DFT results

1. cubic Ag (Fm-3m), dissolved Fe: PBEsol on r2SCAN geometries (remark: the same calculation in r2SCAN missed its lab check on differences between solutes) Q_vac (equilibrium, from the most stable site) 1.87 eV
2. cubic W (Pm-3n), dissolved Zr: RPBE on r2SCAN geometries (remark: the same calculation in r2SCAN missed its lab check on differences between solutes) Q_vac (equilibrium, from the most stable site) 6.39 eV